We ran DFT-PBEsol on monoclinic NbW2CN2 (Cm, #8) and found that its phonon-limited resistivity at 300 K is 17.2 μΩ cm.